Simulation summary

Ga4Si3P4N12 (P-43n); DFT-r2SCAN; enthalpy of formation -0.86 eV/atom
Ag2SnTeSe2 (Cmc21); HSE06+D3; enthalpy of formation -0.20 eV/atom